all-electron r²SCAN ΔSCF on r²SCAN+rVV10 geometries run on gaseous phosphorus trifluoride (PF3), F atom (bonded to P; one of 3 alike), gas phase, single molecule finished: F 1s binding energy shift relative to F bonded to H in gas-phase HF = -0.23 eV
HSE06 ΔSCF on r²SCAN+rVV10 geometries run on β-Si3N4 (10-10) surface without adsorbates, F atom (in F4W; bonded to W; one of 4 alike) of reacted WF6 (split into F4W (on N) and 2 × F (on Si)), adsorbed at a surface density of 0.76 × 10¹⁴ per cm² (remark: not checked against measurements; other products may be lower; less sure, as electrons probably drifted into a level that the hole pulls down) finished: F 1s binding energy shift relative to F bonded to W in gas-phase WF6 = -2.69 eV
PBEsol ΔSCF on r²SCAN+rVV10 geometries run on adsorbate-free Ta(110), F atom (in C4F2; bonded to C; F-C 1.35 Å) of reacted hexafluorobutadiene (split into 4 × F (on Ta) and C4F2 (on Ta)), adsorbed at a surface density of 0.81 × 10¹⁴ per cm² (remark: not checked against measurements; other products may be lower) finished: ΔEB(F 1s) + Φ(adsorbate-free surface), relative to gaseous C4F6 F bonded to C at 1.35 Å = -2.87 eV
r²SCAN ΔSCF on r²SCAN+rVV10 geometries run on amorphous SiO2 with 4.1 Si-CH3 per nm², F atom (bonded to Si of the surface) of adsorbed atomic F, coverage 0.69 per nm² (remark: not checked against measurements; one small patch, and a learned potential made the glass; at best metastable, as a reacted form is lower) finished: F 1s binding energy shift relative to F bonded to H in gas-phase HF = -3.58 eV, initial-state term of ΔEB(F 1s) relative to F attached to H in HF gas = -1.03 eV, final-state relaxation contribution to the F 1s chemical shift from fluorine bonded to hydrogen in the free HF molecule = -2.55 eV
PBEsol ΔSCF on r²SCAN+rVV10 geometries run on chlorinated m-HfO2(-111) with 2.3 terminal Cl per nm² plus 6.9 bridging Cl per nm², F atom (bonded to 2 Hf of the surface) of reacted HF (split into F (on Hf) and H (on Cl)), adsorbed at a surface density of 0.76 × 10¹⁴ per cm² (remark: not checked against measurements; other products may be lower) finished: F 1s binding energy shift relative to F bonded to H in gas-phase HF = -3.19 eV
r²SCAN ΔSCF run on hafnon (hafnium silicate), N_{O}–F_{O} pair, charge 0, atom: F with 1 Si at 1.72 Å and 2 Hf at 2.20 to 2.60 Å, part of the defect (remark: such values missed their lab check, which had only other elements) finished: F 1s binding energy minus that of fluorine substituting for oxygen in charge state +1 = -0.94 eV, initial-state F 1s binding-energy shift with respect to the F_O defect with charge +1 = -0.82 eV, final-state relaxation contribution to the F 1s BE shift (reference: F on the O sublattice at charge +1) = -0.12 eV
HSE06 ΔSCF on r²SCAN+rVV10 geometries run on bare GaN(10-10), F atom (bonded to Mo, and to Ga of the surface; F-Mo 2.11 Å, F-surface Ga 2.04 Å; one of 2 alike) of intact adsorbed MoF6, coverage 1.01 per nm² (remark: not checked against measurements) finished: F 1s binding energy shift relative to F bonded to Mo in gas-phase MoF6 = -3.66 eV
PBEsol ΔSCF on r²SCAN+rVV10 geometries run on clean monoclinic ZrO2(-111) surface, F atom (in F4W; bonded to W, and to Zr of the surface; F-W 1.99 Å, F-surface Zr 2.26 Å) of the adsorbed product of the step WF5* → WF4* + F* (earlier: WF6 dissociates at its bond to F), adsorbed at a surface density of 0.75 × 10¹⁴ per cm² (remark: not checked against measurements; the product may have lower forms) finished: F 1s binding energy shift relative to F bonded to W in gas-phase WF6 = -2.63 eV
RPBE ΔSCF on r²SCAN+rVV10 geometries run on adsorbate-free Cu(111), F atom (bonded to Ta; F-Ta 1.88 Å; one of 4 alike) of intact adsorbed TaF5, adsorbed at a surface density of 1.14 × 10¹⁴ per cm² (remark: not checked against measurements) finished: ΔEB(F 1s) + Φ(adsorbate-free surface), relative to the average over 5 F bonded to Ta in gaseous TaF5 = -3.50 eV
HSE06 ΔSCF on r²SCAN+rVV10 geometries run on bare GaAs(110), F atom (bonded to B; F-B 1.34 Å) of intact adsorbed BF3, coverage 0.74 per nm² (remark: not checked against measurements) finished: F 1s binding energy shift relative to F bonded to B in gas-phase BF3 = -3.91 eV
r²SCAN ΔSCF on r²SCAN+rVV10 geometries run on Mo(110)-(2×1) with 0.5 ML of O in threefold hollow sites, F atom (bonded to C, and to Mo of the surface) of intact adsorbed CF2, adsorbed at a surface density of 0.89 × 10¹⁴ per cm² (remark: not checked against measurements) finished: BE(F 1s) + Φ(adsorbate-free surface) − BE(F 1s, F bonded to C in CF2 gas) = -4.98 eV, F 1s BE shift, initial-state part (adsorbate-free surface WF added, reference: F bonded to C in gas-phase CF2) = -0.97 eV, F 1s BE shift due to final-state effects, referenced to F bound to C in CF2 vapor (WF of the adsorbate-free surface added to the BE) = -4.01 eV